Computed values

* MgCp2 adsorbed on hydroxylated monoclinic HfO2(001), with 7.6 bridging OH per nm², coverage 0.95 per nm², intact: r²SCAN+rVV10 (remark: partly dissociated, with a bond stretched by over 18%) surface preparation energy (distortion to the adsorption geometry) 0.76 eV, E_def(adsorbate) 1.83 eV, interaction energy between the deformed adsorbate and the deformed surface -3.82 eV, E_ads,nl (nonlocal dispersion part of the adsorption energy) -0.73 eV